1. TlLu2CuTe4 (R3m, #160): r2SCAN+rVV10 volume 30 Å³ per atom
2. MgNi2O4 (P2/m, #10): r2SCAN density 4.92 g/cm³, cohesive energy 4.82 eV/atom
3. RbZn2Cl5 (P31m, #157): r2SCAN+rVV10 formation energy -1.7 eV per atom
4. Ti2Ga6SiC (R-3m, #166), wavelength: 532, thickness: 10: PBEsol, from the optical spectrum plasma energy of the free electrons 5.85 eV
5. Rb2ZrTe3 (Cmc21): r2SCAN+rVV10 volume 41 Å³ per atom
6. LiSrH2I (Cmcm, #63): r2SCAN volume 21 Å³ per atom
7. Cs2RbKI4 (P4/mmm, #123): r2SCAN+rVV10 density 4.31 g/cm³, energy above competing phases 17 meV/atom, cohesive energy 2.88 eV/atom
8. BeAl2Si2 (I-42d, #122): PBE calculated band gap 0.0 eV
9. ScTi2N3 (I4/mmm, #139): r2SCAN formation energy -2.0 eV per atom
10. Ag2SeO3 (P31m, #157): r2SCAN holes' distance to the next band at their edge 0.00 eV, electrons' least distance to the next band, among the states near their edge 2.85 eV, holes' least distance to the next band, among the states near their edge 0.00 eV, mean hole mass within the layers in r2SCAN 0.89 mₑ
11. CsRbI3 (Cmmm, #65): r2SCAN+rVV10 calculated band gap 0.0 eV
12. Na4CaSb2 (R-3m, #166): r2SCAN+rVV10 density 3.17 g/cm³, energy above competing phases 37 meV/atom, cohesive energy 2.46 eV/atom